Simulation summary

1. bare Cu(111) slab, surface Cu atom (bonded to 9 Cu, and to C of the adsorbate; 0.2 Å above the adsorbate-free surface's top heavy atom; one of 4 alike) beside intact adsorbed Co2(CO)8, adsorbed at an areal density of 1.14/nm²: r2SCAN ΔSCF on r2SCAN+rVV10 geometries (remark: its lab check passed, but had no case like this; at best metastable, as a reacted form is lower) Cu 2p3/2 BE (vs. EF, one-point calibration to experiment) 933.16 eV, XPS chemical shift of Cu 2p3/2 from the substrate component 0.36 eV, Cu 2p3/2 CLS in the initial-state approximation, relative to the substrate peak 0.57 eV, ΔBE_final(Cu 2p3/2) vs. substrate peak -0.21 eV